Task: estimate the DFT-r2SCAN result for Al₂W₁₂MoNb [C2/m].
Answer: average bond length from Mo to its 8 closest atoms 2.714 angstrom and average bond length from Nb to its 8 closest atoms 2.732 angstrom

Q: What does DFT-r2SCAN give for MoW4Al [C2/m]?
A: The average bond length from Mo to its 8 closest atoms is 2.737 angstrom and the average bond length from W to its 8 closest atoms is 2.720 angstrom.